r2SCAN+U run on Cr2O3 [R-3c] finished: density = 5.20 g/cm³ [expt.: density = 5.21 g/cm³ (eskolaite, 298 K)]
DFT (r2SCAN) run on MnFe6PtN2 [P4/mmm, #123] finished: density = 9.00 g/cm³, cohesive energy = 4.86 eV/atom, states at Fermi level = 0.549 per eV per atom
DFT (r2SCAN) run on wurtzite LiF finished: density = 2.19 g/cm³, energy above competing phases = 32 meV/atom, cohesive energy = 4.37 eV/atom [expt.: LiF (Fm-3m): density = 2.6 g/cm³ (single crystal, 293 K); LiF (NaCl type, Fm-3m): cohesive energy = 4.42 eV per atom]
DFT (r2SCAN) run on Fe5Co4Rh [P4/mmm] finished: density = 8.67 g/cm³, energy above competing phases = 7 meV/atom, cohesive energy = 4.98 eV/atom, states at Fermi level = 0.44 per eV per atom